{"formula": "OsAl", "sg": "No. 221", "case": "one I atom captured by the Os monovacancy, I coordinated by 8 Al and 6 Os", "xc": "RPBE on rescaled r2SCAN geometries", "remark": "not checked against measurements; the lowest interstitial has a host atom off its site, which may take a high barrier to reach; the small cell strains the interstitial, raising its energy", "binding energy of interstitial I to the vacancy (positive if they attract, without zero-point energy) [eV]": 6.95, "binding energy of interstitial I to the vacancy (positive if they attract, with zero-point energy from r2SCAN) [eV]": 6.96}
{"formula": "Ni2Al3", "sg": "No. 164", "case": "one I atom captured by the Al monovacancy, symmetry-distinct Al site of lowest energy, 5 I–Ni and 6 I–Al contacts", "xc": "RPBE on rescaled r2SCAN geometries", "remark": "not checked against measurements; the lowest interstitial has a host atom off its site, which may take a high barrier to reach; in the undisturbed crystal it would dissolve less, bind to vacancies much more strongly and perhaps move faster; includes the vacancy's move to another kind of site", "binding energy of interstitial I to the vacancy (positive if they attract, without zero-point energy) [eV]": 3.69, "binding energy of interstitial I to the vacancy (positive if they attract, with zero-point energy from r2SCAN) [eV]": 3.68}